Computed values

Within DD-PBE0 on HSE06 geometries, Al on Mg's site next to interstitial H in MgO in Fm-3m (charge +1, spin 1/2, about Cs symmetry, nucleus: Mg with 1 H at 1.87 Å and 6 O at 2.07 to 2.20 Å, 1.87 Å from the atom with the most spin, mean of 2 alike) (remark: this charge is never the stable one; the isotropic part lacks core polarization) is found to have an A_iso(²⁵Mg) of 2.40 MHz and an axial component b of the ²⁵Mg hyperfine tensor (A∥ = A_iso + 2b) of -0.75 MHz.